Computed values

rVV10 gives an isolated sheet of mackinawite (FeS) (No. 129) (2 monolayers) (remark: doubtful) a cleaving energy of 0.50 J/m². LDA gives ScZnSi (P-6m2) a mean density of states in a window of roughly ±0.4 eV centred on EF of 0.400 states/eV per atom. PBE+D3 gives L12 Cu3Au a mean density of states in a window of roughly ±0.4 eV centred on EF of 0.265 states/eV per atom. PBEsol predicts that a neutral interstitial F atom (F_i) in ordered Hf0.5Ti0.5O2 (No. 11) (pure-element reservoirs, 24-atom supercell) has an E_f of -0.71 eV.